Relaxed structures from a DFT study of interstitial H at the Σ3 (111)[1-10] symmetric tilt grain boundary in diamond-cubic Si

They can include metastable forms and reference structures, such as a clean host or a free molecule. Learned potentials proposed many of the starting structures, and made any amorphous part.

A periodic cell (HSi180, charge -1), relaxed in r2SCAN:
181
Lattice="11.549 0 0 5.7745 10.0017 0 0 0 31.4711" pbc="T T T"
Si 3.838 1.116 1.194
Si 7.688 1.116 1.193
Si 11.537 1.116 1.193
Si 5.763 4.45 1.193
Si 9.613 4.449 1.189
Si 13.463 4.45 1.193
Si 7.687 7.785 1.19
Si 11.539 7.785 1.19
Si 15.387 7.784 1.194
Si 1.913 0.005 1.984
Si 5.764 0.005 1.984
Si 9.613 0.005 1.985
Si 3.838 3.339 1.985
Si 7.689 3.339 1.983
Si 11.537 3.339 1.983
Si 5.763 6.673 1.984
Si 9.613 6.673 1.975
Si 13.462 6.673 1.984
Si 1.913 0.007 4.34
Si 5.763 0.007 4.34
Si 9.613 0.007 4.341
Si 3.838 3.34 4.341
Si 7.688 3.341 4.338
Si 11.537 3.341 4.338
Si 5.763 6.675 4.339
Si 9.613 6.676 4.326
Si 13.462 6.675 4.339
Si 1.912 2.23 5.128
Si 5.765 2.23 5.128
Si 9.613 2.231 5.127
Si 3.838 5.564 5.126
Si 7.693 5.566 5.118
Si 11.533 5.566 5.118
Si 5.763 8.898 5.128
Si 9.613 8.894 5.123
Si 13.462 8.898 5.128
Si 1.919 2.226 7.484
Si 5.758 2.226 7.484
Si 9.613 2.232 7.485
Si 3.838 5.564 7.483
Si 7.693 5.568 7.474
Si 11.532 5.568 7.474
Si 5.764 8.898 7.487
Si 9.613 8.9 7.478
Si 13.462 8.898 7.487
Si 3.838 1.11 8.282
Si 7.687 1.121 8.271
Si 11.539 1.121 8.271
Si 5.773 4.455 8.254
Si 9.613 4.455 8.272
Si 13.453 4.455 8.254
Si 7.691 7.787 8.272
Si 11.535 7.787 8.272
Si 15.387 7.786 8.274
Si 7.687 1.117 10.63
Si 11.538 1.117 10.63
Si 5.774 4.479 10.604
Si 9.613 4.456 10.633
Si 13.452 4.479 10.604
Si 7.686 7.801 10.633
Si 11.539 7.801 10.633
Si 15.387 7.785 10.634
Si 3.838 1.14 10.652
Si 3.838 3.386 11.333
Si 1.917 0.021 11.419
Si 5.759 0.021 11.419
Si 9.613 0.008 11.415
Si 7.683 3.344 11.412
Si 11.543 3.344 11.411
Si 5.769 6.683 11.421
Si 9.613 6.684 11.413
Si 13.456 6.683 11.421
H 3.838 1.431 13.018
Si 3.837 3.001 13.64
Si 7.7 3.34 13.774
Si 11.525 3.34 13.774
Si 5.718 6.623 13.779
Si 13.507 6.624 13.779
Si 9.612 6.684 13.773
Si 7.671 9.998 13.773
Si 11.554 9.999 13.773
Si 15.387 9.984 13.772
Si 9.612 2.214 14.544
Si 3.838 5.382 14.493
Si 7.684 5.565 14.544
Si 11.541 5.565 14.544
Si 5.759 8.852 14.539
Si 9.613 8.908 14.547
Si 13.466 8.853 14.539
Si 1.853 2.202 14.583
Si 5.822 2.202 14.583
Si 1.902 2.221 16.946
Si 5.774 2.221 16.946
Si 9.612 2.218 16.924
Si 3.838 5.542 16.873
Si 7.686 5.555 16.923
Si 11.538 5.555 16.923
Si 5.758 8.876 16.916
Si 9.612 8.889 16.923
Si 13.466 8.876 16.916
Si 3.838 3.334 17.71
Si 7.694 3.334 17.724
Si 11.531 3.334 17.724
Si 5.748 6.653 17.702
Si 9.612 6.666 17.712
Si 13.476 6.653 17.702
Si 7.681 9.993 17.712
Si 11.544 9.993 17.712
Si 15.386 9.993 17.707
Si 3.838 3.327 20.064
Si 7.693 3.333 20.076
Si 11.532 3.333 20.076
Si 5.76 6.66 20.059
Si 9.612 6.665 20.068
Si 13.464 6.66 20.059
Si 7.686 9.995 20.067
Si 11.539 9.995 20.067
Si 15.387 9.996 20.064
Si 15.387 7.773 20.85
Si 3.838 1.105 20.851
Si 7.689 1.107 20.853
Si 11.536 1.107 20.853
Si 5.761 4.44 20.853
Si 9.612 4.446 20.865
Si 13.463 4.441 20.853
Si 7.684 7.773 20.852
Si 11.541 7.773 20.852
Si 3.838 1.107 23.208
Si 7.688 1.108 23.21
Si 11.537 1.108 23.21
Si 5.762 4.443 23.21
Si 9.612 4.445 23.219
Si 13.462 4.443 23.21
Si 7.686 7.776 23.209
Si 11.538 7.776 23.209
Si 15.387 7.776 23.208
Si 1.913 2.22 23.996
Si 5.762 2.22 23.996
Si 9.612 2.22 23.999
Si 3.838 5.554 23.997
Si 7.686 5.555 24.001
Si 11.539 5.555 24.001
Si 5.762 8.888 23.997
Si 9.612 8.887 23.996
Si 13.462 8.888 23.997
Si 1.913 2.222 26.353
Si 5.763 2.222 26.353
Si 9.612 2.222 26.355
Si 3.838 5.556 26.355
Si 7.687 5.557 26.357
Si 11.538 5.557 26.357
Si 5.762 8.89 26.354
Si 9.612 8.89 26.353
Si 13.462 8.89 26.354
Si 1.913 0 27.141
Si 5.763 0 27.141
Si 9.612 0 27.142
Si 3.838 3.334 27.141
Si 7.687 3.333 27.142
Si 11.538 3.333 27.142
Si 5.762 6.668 27.143
Si 9.612 6.668 27.142
Si 13.463 6.668 27.143
Si 1.913 0.002 29.496
Si 5.763 0.002 29.496
Si 9.613 0.002 29.497
Si 3.838 3.336 29.497
Si 7.687 3.336 29.496
Si 11.538 3.336 29.496
Si 5.762 6.67 29.497
Si 9.613 6.67 29.496
Si 13.463 6.67 29.497
Si 3.838 1.113 30.288
Si 7.688 1.113 30.288
Si 11.537 1.113 30.288
Si 5.763 4.447 30.288
Si 9.613 4.447 30.285
Si 13.462 4.447 30.288
Si 7.687 7.782 30.286
Si 11.538 7.782 30.286
Si 15.387 7.782 30.289

A periodic cell (HSi180, charge -1), relaxed in r2SCAN:
181
Lattice="11.549 0 0 5.7745 10.0017 0 0 0 31.4711" pbc="T T T"
Si 3.81 1.064 1.145
Si 7.66 1.063 1.148
Si 11.508 1.064 1.146
Si 5.735 4.397 1.148
Si 9.584 4.397 1.149
Si 13.434 4.397 1.149
Si 7.659 7.73 1.146
Si 11.509 7.731 1.149
Si 15.359 7.731 1.149
Si 3.81 3.285 1.938
Si 7.659 3.286 1.941
Si 11.509 3.285 1.939
Si 5.735 6.619 1.94
Si 9.584 6.62 1.939
Si 13.434 6.62 1.941
Si 7.659 9.953 1.93
Si 11.509 9.954 1.938
Si 15.358 9.954 1.94
Si 3.807 3.284 4.293
Si 7.656 3.284 4.297
Si 11.506 3.283 4.294
Si 5.731 6.618 4.295
Si 9.581 6.618 4.294
Si 13.432 6.618 4.297
Si 7.655 9.951 4.282
Si 11.506 9.952 4.293
Si 15.356 9.952 4.295
Si 1.882 2.167 5.074
Si 5.73 2.172 5.082
Si 9.581 2.172 5.083
Si 3.807 5.505 5.083
Si 7.656 5.507 5.083
Si 11.505 5.506 5.081
Si 5.734 8.842 5.078
Si 9.577 8.843 5.074
Si 13.43 8.841 5.083
Si 1.879 2.165 7.429
Si 5.728 2.171 7.44
Si 9.579 2.171 7.442
Si 3.805 5.512 7.439
Si 7.653 5.506 7.442
Si 11.504 5.505 7.438
Si 5.728 8.839 7.433
Si 9.574 8.842 7.429
Si 13.436 8.836 7.439
Si 3.803 1.059 8.227
Si 7.653 1.058 8.226
Si 11.505 1.058 8.227
Si 5.726 4.393 8.226
Si 9.579 4.394 8.229
Si 13.431 4.385 8.21
Si 7.653 7.73 8.227
Si 11.497 7.735 8.21
Si 15.362 7.732 8.238
Si 3.799 1.058 10.588
Si 7.654 1.06 10.584
Si 11.489 1.054 10.588
Si 5.729 4.394 10.585
Si 9.579 4.394 10.588
Si 13.41 4.371 10.561
Si 7.641 7.718 10.588
Si 11.475 7.723 10.561
Si 15.334 7.717 10.607
Si 13.389 6.594 11.289
Si 3.798 3.285 11.367
Si 7.652 3.282 11.369
Si 11.498 3.273 11.376
Si 5.715 6.612 11.373
Si 9.568 6.617 11.376
Si 7.644 9.945 11.368
Si 11.502 9.945 11.366
Si 15.342 9.94 11.373
H 15.083 7.572 12.975
Si 13.719 6.785 13.598
Si 3.809 3.272 13.729
Si 7.673 3.294 13.727
Si 11.524 3.346 13.735
Si 5.745 6.608 13.728
Si 9.643 6.603 13.734
Si 7.645 9.946 13.728
Si 11.497 9.961 13.729
Si 15.353 9.969 13.728
Si 11.658 5.595 14.449
Si 1.875 2.173 14.5
Si 5.741 2.179 14.5
Si 9.613 2.196 14.494
Si 3.857 5.468 14.539
Si 7.692 5.524 14.494
Si 5.719 8.834 14.503
Si 9.578 8.835 14.5
Si 13.421 8.905 14.539
Si 11.521 5.516 16.83
Si 1.885 2.176 16.879
Si 5.738 2.177 16.88
Si 9.593 2.185 16.871
Si 3.816 5.499 16.902
Si 7.673 5.512 16.871
Si 5.735 8.843 16.879
Si 9.586 8.842 16.879
Si 13.429 8.853 16.901
Si 3.812 3.28 17.679
Si 7.667 3.291 17.663
Si 11.514 3.305 17.658
Si 5.745 6.618 17.668
Si 9.603 6.615 17.658
Si 13.432 6.619 17.666
Si 7.66 9.954 17.668
Si 11.505 9.959 17.679
Si 15.362 9.963 17.668
Si 3.814 3.283 20.032
Si 7.665 3.289 20.02
Si 11.516 3.293 20.015
Si 5.742 6.622 20.023
Si 9.594 6.622 20.015
Si 13.441 6.624 20.02
Si 7.663 9.956 20.024
Si 11.508 9.959 20.032
Si 15.365 9.959 20.023
Si 3.81 1.064 20.821
Si 7.664 1.067 20.809
Si 11.514 1.071 20.807
Si 5.74 4.399 20.809
Si 9.591 4.401 20.806
Si 13.438 4.402 20.809
Si 7.668 7.732 20.808
Si 11.515 7.733 20.809
Si 15.365 7.735 20.807
Si 3.813 1.065 23.174
Si 7.665 1.067 23.166
Si 11.514 1.068 23.165
Si 5.74 4.4 23.166
Si 9.59 4.401 23.164
Si 13.439 4.401 23.166
Si 7.666 7.734 23.165
Si 11.515 7.734 23.166
Si 15.365 7.735 23.164
Si 1.888 2.179 23.957
Si 5.74 2.178 23.955
Si 9.589 2.178 23.953
Si 3.815 5.512 23.952
Si 7.665 5.511 23.953
Si 11.514 5.511 23.954
Si 5.741 8.846 23.951
Si 9.59 8.843 23.957
Si 13.44 8.845 23.952
Si 1.889 2.178 26.313
Si 5.739 2.178 26.311
Si 9.589 2.178 26.31
Si 3.814 5.512 26.309
Si 7.664 5.511 26.31
Si 11.514 5.511 26.311
Si 5.74 8.845 26.309
Si 9.589 8.844 26.313
Si 13.439 8.845 26.309
Si 3.814 3.289 27.097
Si 7.664 3.289 27.098
Si 11.513 3.289 27.099
Si 5.739 6.623 27.096
Si 9.589 6.622 27.099
Si 13.438 6.623 27.097
Si 7.664 9.956 27.098
Si 11.514 9.956 27.097
Si 15.363 9.956 27.097
Si 3.813 3.288 29.452
Si 7.662 3.288 29.453
Si 11.512 3.288 29.453
Si 5.737 6.621 29.451
Si 9.588 6.621 29.453
Si 13.437 6.622 29.453
Si 7.662 9.955 29.452
Si 11.513 9.955 29.452
Si 15.362 9.956 29.452
Si 3.813 1.065 30.241
Si 7.662 1.065 30.243
Si 11.511 1.065 30.242
Si 5.737 4.399 30.243
Si 9.586 4.399 30.244
Si 13.437 4.399 30.244
Si 7.662 7.732 30.242
Si 11.512 7.733 30.244
Si 15.362 7.733 30.244

A periodic cell (HSi180, charge -1), relaxed in r2SCAN:
181
Lattice="11.549 0 0 5.7745 10.0017 0 0 0 31.4711" pbc="T T T"
Si 3.834 1.109 1.185
Si 7.684 1.109 1.184
Si 11.534 1.109 1.184
Si 5.759 4.443 1.184
Si 9.609 4.443 1.185
Si 13.459 4.444 1.184
Si 7.684 7.777 1.185
Si 11.534 7.777 1.185
Si 15.383 7.776 1.183
Si 3.834 3.332 1.976
Si 7.684 3.332 1.974
Si 11.535 3.332 1.975
Si 5.759 6.665 1.976
Si 9.609 6.666 1.977
Si 13.459 6.665 1.976
Si 7.684 9.999 1.976
Si 11.534 9.999 1.976
Si 15.384 9.998 1.973
Si 3.834 3.33 4.332
Si 7.683 3.329 4.329
Si 11.535 3.329 4.329
Si 5.759 6.663 4.331
Si 9.609 6.663 4.332
Si 13.459 6.663 4.331
Si 7.684 9.997 4.332
Si 11.533 9.997 4.332
Si 15.383 9.995 4.327
Si 1.91 2.218 5.12
Si 5.759 2.218 5.119
Si 9.609 2.216 5.11
Si 3.834 5.552 5.12
Si 7.683 5.551 5.118
Si 11.535 5.551 5.118
Si 5.758 8.885 5.118
Si 9.609 8.886 5.12
Si 13.459 8.886 5.118
Si 1.909 2.216 7.477
Si 5.758 2.216 7.477
Si 9.608 2.213 7.464
Si 7.683 5.548 7.475
Si 11.534 5.548 7.475
Si 3.834 5.55 7.478
Si 5.758 8.884 7.475
Si 9.608 8.884 7.478
Si 13.458 8.884 7.475
Si 3.834 1.105 8.267
Si 7.686 1.106 8.259
Si 11.531 1.106 8.26
Si 5.758 4.438 8.267
Si 9.608 4.431 8.252
Si 13.458 4.438 8.268
Si 7.682 7.771 8.262
Si 11.534 7.771 8.263
Si 15.383 7.773 8.266
Si 3.833 1.103 10.625
Si 7.686 1.107 10.616
Si 11.53 1.107 10.616
Si 5.757 4.436 10.626
Si 9.608 4.428 10.605
Si 13.458 4.436 10.626
Si 7.682 7.77 10.619
Si 11.533 7.77 10.619
Si 15.382 7.772 10.625
Si 3.833 3.324 11.419
Si 7.685 3.327 11.411
Si 11.53 3.327 11.411
Si 9.608 6.644 11.385
Si 5.758 6.66 11.412
Si 13.457 6.66 11.412
Si 7.675 9.995 11.402
Si 11.54 9.995 11.402
Si 15.382 9.997 11.409
Si 9.607 6.625 13.732
Si 3.832 3.316 13.778
Si 7.669 3.317 13.769
Si 11.545 3.317 13.77
Si 5.758 6.657 13.769
Si 13.456 6.657 13.769
Si 7.685 9.985 13.753
Si 11.528 9.985 13.753
Si 15.381 9.997 13.767
Si 9.607 2.222 14.55
Si 9.607 8.849 14.484
Si 5.757 8.883 14.55
Si 13.456 8.883 14.549
Si 1.918 2.195 14.567
Si 5.747 2.195 14.567
Si 3.832 5.544 14.552
Si 7.683 5.542 14.555
Si 11.531 5.543 14.556
H 3.831 0.761 16.05
Si 9.607 9.231 16.78
Si 1.888 2.239 16.932
Si 5.776 2.24 16.931
Si 9.606 2.246 16.929
Si 3.833 5.552 16.929
Si 7.732 5.61 16.936
Si 11.482 5.609 16.936
Si 5.744 8.893 16.927
Si 13.47 8.893 16.927
Si 1.854 0.031 17.731
Si 5.81 0.031 17.73
Si 9.606 0.015 17.703
Si 3.832 3.326 17.701
Si 7.688 3.381 17.7
Si 11.525 3.38 17.701
Si 5.763 6.667 17.698
Si 13.45 6.667 17.698
Si 9.607 6.856 17.662
Si 9.607 6.683 20.019
Si 1.895 0.002 20.076
Si 5.77 0.002 20.075
Si 9.607 0.01 20.061
Si 3.833 3.341 20.057
Si 7.692 3.351 20.058
Si 11.523 3.351 20.058
Si 5.761 6.676 20.056
Si 13.454 6.676 20.056
Si 3.833 1.115 20.839
Si 7.686 1.128 20.85
Si 5.759 4.452 20.842
Si 9.607 4.473 20.846
Si 13.455 4.452 20.842
Si 7.69 7.779 20.845
Si 11.524 7.779 20.845
Si 15.382 7.786 20.84
Si 11.528 1.128 20.85
Si 3.833 1.116 23.198
Si 7.688 1.123 23.206
Si 11.528 1.123 23.206
Si 5.759 4.452 23.2
Si 9.608 4.455 23.202
Si 13.457 4.452 23.2
Si 7.683 7.782 23.201
Si 11.533 7.782 23.201
Si 15.383 7.786 23.198
Si 1.909 2.229 23.987
Si 5.757 2.229 23.987
Si 9.608 2.235 23.997
Si 3.833 5.563 23.987
Si 7.683 5.562 23.992
Si 11.533 5.562 23.992
Si 5.759 8.898 23.986
Si 9.608 8.895 23.987
Si 13.457 8.898 23.986
Si 1.909 2.227 26.345
Si 5.759 2.227 26.345
Si 3.834 5.561 26.345
Si 7.683 5.56 26.348
Si 11.534 5.56 26.348
Si 5.758 8.895 26.344
Si 9.609 8.894 26.344
Si 13.459 8.895 26.344
Si 9.608 2.228 26.352
Si 1.909 0.003 27.132
Si 5.759 0.003 27.132
Si 9.608 0.004 27.134
Si 3.834 3.338 27.132
Si 7.683 3.337 27.136
Si 11.534 3.337 27.136
Si 5.759 6.672 27.133
Si 9.609 6.671 27.133
Si 13.459 6.672 27.133
Si 1.91 0.001 29.488
Si 5.76 0.001 29.488
Si 9.609 0.001 29.489
Si 3.835 3.335 29.488
Si 7.684 3.335 29.49
Si 11.535 3.335 29.49
Si 5.759 6.669 29.488
Si 9.609 6.669 29.489
Si 13.459 6.669 29.488
Si 3.835 1.112 30.279
Si 7.684 1.112 30.28
Si 11.534 1.112 30.28
Si 5.759 4.447 30.28
Si 9.609 4.446 30.28
Si 13.459 4.447 30.28
Si 7.684 7.78 30.28
Si 11.534 7.78 30.28
Si 15.384 7.779 30.279

A periodic cell (HSi180, charge -1), relaxed in r2SCAN:
181
Lattice="11.549 0 0 5.7745 10.0017 0 0 0 31.4711" pbc="T T T"
Si 3.865 1.012 1.179
Si 7.714 1.012 1.179
Si 11.564 1.013 1.18
Si 5.79 4.343 1.171
Si 9.639 4.346 1.18
Si 13.488 4.346 1.18
Si 7.717 7.682 1.172
Si 11.563 7.681 1.18
Si 15.41 7.682 1.172
Si 5.79 6.568 1.942
Si 3.866 3.234 1.965
Si 7.714 3.235 1.965
Si 11.564 3.235 1.969
Si 9.639 6.57 1.965
Si 13.489 6.569 1.965
Si 7.715 9.902 1.965
Si 11.564 9.902 1.969
Si 15.413 9.902 1.965
Si 3.867 3.234 4.318
Si 7.713 3.235 4.318
Si 11.565 3.235 4.325
Si 5.791 6.568 4.286
Si 9.639 6.57 4.319
Si 13.492 6.569 4.319
Si 7.716 9.901 4.319
Si 11.565 9.902 4.325
Si 15.414 9.901 4.318
Si 1.944 2.122 5.101
Si 5.791 2.124 5.107
Si 9.637 2.122 5.102
Si 3.877 5.462 5.084
Si 7.705 5.463 5.085
Si 11.565 5.46 5.102
Si 5.791 8.779 5.082
Si 9.639 8.79 5.108
Si 13.491 8.79 5.107
Si 3.887 5.468 7.434
Si 7.695 5.468 7.436
Si 5.792 8.769 7.432
Si 1.944 2.122 7.457
Si 5.791 2.124 7.465
Si 9.637 2.123 7.458
Si 11.564 5.461 7.458
Si 9.64 8.791 7.465
Si 13.492 8.791 7.465
Si 3.867 1.012 8.246
Si 7.715 1.011 8.246
Si 11.565 0.989 8.199
Si 5.79 4.347 8.245
Si 9.622 4.358 8.203
Si 13.509 4.359 8.201
Si 7.714 7.679 8.246
Si 11.566 7.681 8.246
Si 15.418 7.679 8.244
Si 11.565 0.945 10.54
Si 9.584 4.381 10.544
Si 13.547 4.382 10.542
Si 3.868 1.013 10.605
Si 7.713 1.012 10.604
Si 5.79 4.348 10.61
Si 7.716 7.681 10.609
Si 11.566 7.685 10.605
Si 15.416 7.681 10.607
Si 11.567 3.233 10.905
Si 3.868 3.232 11.397
Si 7.713 3.231 11.398
Si 5.791 6.57 11.398
Si 9.644 6.576 11.397
Si 13.488 6.576 11.395
Si 7.721 9.905 11.397
Si 11.565 9.905 11.398
Si 15.409 9.904 11.395
H 11.567 3.236 12.55
Si 3.865 3.248 13.757
Si 7.714 3.248 13.758
Si 5.791 6.573 13.758
Si 9.631 6.571 13.758
Si 13.499 6.571 13.756
Si 7.707 9.904 13.758
Si 11.566 9.907 13.757
Si 15.422 9.903 13.756
Si 11.562 3.246 14.134
Si 5.791 2.13 14.544
Si 9.638 8.797 14.544
Si 13.493 8.796 14.544
Si 1.99 2.1 14.61
Si 9.587 2.099 14.609
Si 3.868 5.465 14.555
Si 7.713 5.464 14.555
Si 11.565 5.526 14.61
Si 5.79 8.792 14.555
Si 5.792 2.13 16.921
Si 3.866 5.463 16.929
Si 7.717 5.461 16.929
Si 5.79 8.795 16.93
Si 9.639 8.794 16.921
Si 13.492 8.795 16.921
Si 1.956 2.118 16.973
Si 9.626 2.117 16.971
Si 11.566 5.479 16.971
Si 3.877 3.244 17.729
Si 7.705 3.243 17.728
Si 11.565 3.239 17.728
Si 5.792 6.572 17.716
Si 9.631 6.58 17.729
Si 13.501 6.581 17.731
Si 7.717 9.894 17.73
Si 11.565 9.907 17.706
Si 15.413 9.893 17.731
Si 3.87 3.24 20.082
Si 7.712 3.239 20.081
Si 11.566 3.236 20.085
Si 5.792 6.57 20.075
Si 9.636 6.574 20.082
Si 13.496 6.573 20.084
Si 7.716 9.899 20.082
Si 11.565 9.905 20.065
Si 15.416 9.898 20.084
Si 3.867 1.014 20.855
Si 7.714 1.013 20.856
Si 11.565 1.012 20.861
Si 9.639 4.349 20.86
Si 13.492 4.349 20.861
Si 5.791 4.351 20.868
Si 7.713 7.68 20.868
Si 11.566 7.684 20.856
Si 15.419 7.68 20.869
Si 3.867 1.014 23.212
Si 7.714 1.013 23.212
Si 11.565 1.012 23.215
Si 5.79 4.349 23.221
Si 9.639 4.349 23.215
Si 13.491 4.349 23.215
Si 7.714 7.681 23.221
Si 11.565 7.683 23.212
Si 15.416 7.681 23.222
Si 1.941 2.125 23.995
Si 5.79 2.124 23.997
Si 9.64 2.126 23.994
Si 3.865 5.458 24.003
Si 7.715 5.459 24.002
Si 11.565 5.46 23.994
Si 5.791 8.794 24.003
Si 9.641 8.793 23.997
Si 13.489 8.793 23.997
Si 9.64 2.125 26.35
Si 11.564 5.459 26.35
Si 1.94 2.125 26.35
Si 5.79 2.124 26.353
Si 3.865 5.458 26.357
Si 7.715 5.459 26.356
Si 5.79 8.794 26.356
Si 9.64 8.793 26.352
Si 13.489 8.793 26.353
Si 3.864 3.236 27.136
Si 7.715 3.235 27.136
Si 11.564 3.237 27.134
Si 5.789 6.57 27.137
Si 9.641 6.57 27.135
Si 13.488 6.57 27.136
Si 7.715 9.906 27.135
Si 11.564 9.904 27.136
Si 15.413 9.906 27.136
Si 3.864 3.235 29.489
Si 7.715 3.235 29.489
Si 11.564 3.236 29.489
Si 5.79 6.57 29.49
Si 9.641 6.569 29.489
Si 13.487 6.569 29.489
Si 7.715 9.905 29.489
Si 11.564 9.904 29.49
Si 15.413 9.905 29.489
Si 3.865 1.013 30.278
Si 7.714 1.013 30.278
Si 11.564 1.014 30.277
Si 5.79 4.345 30.272
Si 9.639 4.347 30.277
Si 13.488 4.346 30.277
Si 7.716 7.682 30.272
Si 11.563 7.681 30.278
Si 15.412 7.682 30.272

A periodic cell (HSi180, charge -1), relaxed in r2SCAN:
181
Lattice="11.549 0 0 5.7745 10.0017 0 0 0 31.4711" pbc="T T T"
Si 3.918 1.192 1.249
Si 7.768 1.192 1.249
Si 11.618 1.192 1.248
Si 5.843 4.526 1.249
Si 13.543 4.526 1.249
Si 7.768 7.86 1.249
Si 11.617 7.86 1.249
Si 15.467 7.858 1.245
Si 9.693 4.527 1.25
Si 1.994 0.08 2.038
Si 5.843 0.08 2.038
Si 9.693 0.076 2.032
Si 3.918 3.414 2.038
Si 7.768 3.413 2.036
Si 11.618 3.413 2.036
Si 5.843 6.748 2.035
Si 9.693 6.748 2.038
Si 13.543 6.748 2.036
Si 1.995 0.077 4.394
Si 5.844 0.077 4.394
Si 9.694 0.071 4.386
Si 3.919 3.411 4.394
Si 7.769 3.41 4.391
Si 11.618 3.41 4.392
Si 5.843 6.744 4.391
Si 9.694 6.745 4.393
Si 13.544 6.745 4.391
Si 1.994 2.299 5.179
Si 5.844 2.299 5.179
Si 9.694 2.291 5.165
Si 3.919 5.634 5.178
Si 7.768 5.633 5.175
Si 11.62 5.633 5.175
Si 5.845 8.966 5.177
Si 9.694 8.967 5.18
Si 13.543 8.966 5.177
Si 1.994 2.297 7.537
Si 5.844 2.297 7.537
Si 9.693 2.28 7.517
Si 3.919 5.632 7.536
Si 7.768 5.629 7.531
Si 11.619 5.628 7.531
Si 5.845 8.962 7.535
Si 9.694 8.965 7.539
Si 13.542 8.962 7.535
Si 3.919 1.187 8.322
Si 7.768 1.183 8.319
Si 11.618 1.183 8.318
Si 5.844 4.52 8.321
Si 9.693 4.5 8.288
Si 13.543 4.52 8.321
Si 7.771 7.851 8.321
Si 11.618 7.851 8.321
Si 15.468 7.854 8.322
Si 9.692 4.484 10.636
Si 3.919 1.195 10.679
Si 7.767 1.183 10.677
Si 11.618 1.185 10.677
Si 5.844 4.52 10.678
Si 13.543 4.52 10.679
Si 7.765 7.852 10.681
Si 11.623 7.852 10.68
Si 15.469 7.858 10.68
Si 9.695 6.701 11.389
Si 1.997 0.076 11.455
Si 5.838 0.075 11.457
Si 9.693 0.077 11.472
Si 3.918 3.416 11.467
Si 7.767 3.406 11.458
Si 11.618 3.408 11.459
Si 5.842 6.743 11.463
Si 13.546 6.743 11.463
Si 9.703 6.401 13.701
Si 1.936 0.138 13.806
Si 5.893 0.137 13.809
Si 9.689 0.085 13.831
Si 3.92 3.417 13.823
Si 7.769 3.408 13.815
Si 11.618 3.403 13.817
Si 5.843 6.76 13.818
Si 13.549 6.756 13.818
H 9.71 7.9 14.222
Si 1.991 2.324 14.614
Si 5.85 2.326 14.614
Si 9.692 2.311 14.614
Si 3.922 5.642 14.607
Si 7.725 5.602 14.621
Si 11.669 5.594 14.622
Si 5.837 8.976 14.623
Si 13.541 8.973 14.623
Si 9.683 9.447 14.774
Si 1.992 2.32 16.985
Si 5.846 2.323 16.985
Si 9.693 2.319 16.988
Si 3.919 5.649 16.982
Si 11.615 5.648 16.989
Si 7.773 5.651 16.988
Si 5.844 8.986 16.995
Si 13.539 8.986 16.995
Si 9.691 9.051 17.062
Si 9.696 6.78 17.748
Si 1.971 0.116 17.808
Si 5.864 0.117 17.808
Si 9.692 0.096 17.775
Si 3.918 3.427 17.771
Si 7.772 3.431 17.778
Si 11.615 3.43 17.777
Si 5.844 6.76 17.77
Si 13.543 6.76 17.77
Si 9.693 0.095 20.133
Si 3.919 3.429 20.129
Si 7.773 3.432 20.134
Si 11.615 3.432 20.133
Si 5.846 6.761 20.128
Si 9.695 6.772 20.117
Si 13.543 6.761 20.128
Si 1.982 0.104 20.156
Si 5.856 0.104 20.156
Si 3.919 1.21 20.923
Si 7.778 1.214 20.93
Si 11.609 1.214 20.93
Si 5.845 4.539 20.916
Si 13.543 4.539 20.916
Si 9.694 4.551 20.913
Si 7.769 7.875 20.914
Si 11.62 7.875 20.915
Si 15.469 7.872 20.912
Si 3.919 1.206 23.279
Si 7.773 1.208 23.284
Si 11.614 1.207 23.284
Si 5.844 4.538 23.274
Si 9.694 4.542 23.272
Si 13.543 4.538 23.274
Si 7.769 7.871 23.272
Si 11.618 7.871 23.272
Si 15.468 7.87 23.271
Si 1.994 2.316 24.062
Si 5.845 2.316 24.062
Si 9.694 2.322 24.068
Si 3.919 5.648 24.059
Si 7.768 5.649 24.06
Si 11.619 5.649 24.06
Si 5.843 8.982 24.058
Si 9.694 8.982 24.058
Si 13.544 8.982 24.058
Si 1.994 2.312 26.419
Si 5.844 2.312 26.419
Si 9.694 2.315 26.423
Si 3.919 5.645 26.416
Si 7.769 5.646 26.417
Si 11.619 5.646 26.417
Si 5.844 8.979 26.416
Si 9.694 8.979 26.415
Si 13.544 8.979 26.416
Si 1.994 0.088 27.2
Si 5.844 0.089 27.2
Si 9.694 0.09 27.2
Si 3.919 3.423 27.202
Si 7.768 3.424 27.205
Si 11.619 3.424 27.205
Si 5.844 6.756 27.201
Si 9.694 6.757 27.201
Si 13.543 6.756 27.201
Si 1.994 0.085 29.557
Si 5.843 0.085 29.557
Si 9.693 0.085 29.557
Si 3.919 3.419 29.558
Si 7.768 3.42 29.56
Si 11.619 3.42 29.56
Si 5.844 6.753 29.557
Si 9.693 6.753 29.558
Si 13.542 6.753 29.557
Si 3.919 1.196 30.345
Si 7.768 1.196 30.345
Si 11.619 1.196 30.345
Si 5.843 4.531 30.346
Si 9.694 4.531 30.346
Si 13.543 4.531 30.346
Si 7.769 7.865 30.345
Si 11.618 7.864 30.345
Si 15.468 7.864 30.342
